Formula & Symmetry & System & Method & Remark & Result \\
\hline
Ni₂Si & Pnma & free-standing [100] NW (diameter 0.81 nm), wire stoichiometry Ni₁₆Si₈, 24 atoms in the 1D unit cell, temperature 300 K, axial current flow & PBEsol on rescaled r²SCAN geometries & not checked against measurements; partly reconstructed from the ideal cut; very sensitive to the Fermi level & ballistic Landauer conductance 2.46 G₀; Sharvin conductance per unit cross section G_Sh/A 0.369 ×10¹⁵ S/m²; ratio of ballistic conductance per cross-sectional area to that of the bulk 0.538; conductivity relative to bulk at the same constant relaxation time 0.302 \\
PdSi & Pnma & free-standing [100] NW (diameter 0.45 nm), wire stoichiometry Pd₃Si₃, 6 atoms in the 1D unit cell, temperature 300 K, axial current flow & PBEsol + non-self-consistent spin-orbit coupling on rescaled r²SCAN geometries & not checked against measurements; partly reconstructed from the ideal cut; gapped, so only thermal carriers conduct and the value is very unsure & ballistic Landauer conductance 0.0045 G₀; Sharvin conductance per unit cross section G_Sh/A 0.0022 ×10¹⁵ S/m²; ratio of ballistic conductance per cross-sectional area to that of the bulk 0.0037; conductivity relative to bulk at the same constant relaxation time 0.0010 \\
Al₃Sc & Pm3̄m & free-standing [111] NW (diameter 2.15 nm), wire stoichiometry Al₁₁₃Sc₃₈, 151 atoms in the 1D unit cell, temperature 300 K, axial current flow & PBEsol on rescaled r²SCAN geometries & not checked against measurements; the k-mesh may miscount a channel & Sharvin conductance at a Fermi-level offset of -0.2 eV 9.02 G₀; Sharvin conductance at a Fermi-level offset of -0.1 eV 8.28 G₀; Sharvin conductance at a Fermi-level offset of +0.1 eV 8.19 G₀; Sharvin conductance at a Fermi-level offset of +0.2 eV 8.12 G₀ \\
HfN & Fm3̄m & free-standing [110] NW (diameter 0.43 nm), wire stoichiometry Hf₂N₂, 4 atoms in the 1D unit cell, temperature 300 K, axial current flow & DFT-r2SCAN & not checked against measurements; magnetic here, unlike the bulk, perhaps spuriously; gapped, so only thermal carriers conduct and the value is very unsure & ballistic Landauer conductance 0.000 G₀; Sharvin conductance per unit cross section G_Sh/A 0.000 ×10¹⁵ S/m²; ratio of ballistic conductance per cross-sectional area to that of the bulk 0.000; conductivity relative to bulk at the same constant relaxation time 0.000 \\
NbAs & I4₁md & free-standing [100] NW (diameter 1.65 nm), wire stoichiometry Nb₂₁As₂₁, 42 atoms in the 1D unit cell, temperature 300 K, axial current flow & RPBE on rescaled r²SCAN geometries & not checked against measurements; partly reconstructed from the ideal cut; its moments gain little, and may vanish with more k-points & Sharvin conductance at a Fermi-level offset of -0.2 eV 6.53 G₀; Sharvin conductance at a Fermi-level offset of -0.1 eV 6.42 G₀; Sharvin conductance at a Fermi-level offset of +0.1 eV 5.12 G₀; Sharvin conductance at a Fermi-level offset of +0.2 eV 6.29 G₀ \\
RuAl & Pm3̄m & free-standing [111] NW (diameter 0.44 nm), wire stoichiometry Al₃Ru₃, 6 atoms in the 1D unit cell, temperature 300 K, axial current flow & DFT-r2SCAN & not checked against measurements; magnetic here, unlike the bulk, perhaps spuriously; another spin state competes; another spin state is nearly tied, and may conduct very differently & ballistic Landauer conductance 1.49 G₀; Sharvin conductance per unit cross section G_Sh/A 0.747 ×10¹⁵ S/m²; ratio of ballistic conductance per cross-sectional area to that of the bulk 0.538; conductivity relative to bulk at the same constant relaxation time 0.421; percentage of ballistic conductance carried by majority-spin electrons 7 % \\
PtAl & P2₁3 & free-standing [100] NW (diameter 2.1 nm), wire stoichiometry Al₅₈Pt₅₈, 116 atoms in the 1D unit cell, temperature 300 K, axial current flow & PBEsol on rescaled r²SCAN geometries & not checked against measurements; the k-mesh may miscount a channel & Sharvin conductance at a Fermi-level offset of -0.2 eV 8.29 G₀; Sharvin conductance at a Fermi-level offset of -0.1 eV 8.10 G₀; Sharvin conductance at a Fermi-level offset of +0.1 eV 5.96 G₀; Sharvin conductance at a Fermi-level offset of +0.2 eV 6.05 G₀ \\
Ni₂Al₃ & P3̄m1 & free-standing [101̄0] NW (diameter 0.61 nm), wire stoichiometry Al₉Ni₆, 15 atoms in the 1D unit cell, temperature 300 K, axial current flow & DFT-r2SCAN & not checked against measurements & ballistic Landauer conductance 2.05 G₀; Sharvin conductance per unit cross section G_Sh/A 0.545 ×10¹⁵ S/m²; ratio of ballistic conductance per cross-sectional area to that of the bulk 0.947; conductivity relative to bulk at the same constant relaxation time 0.767 \\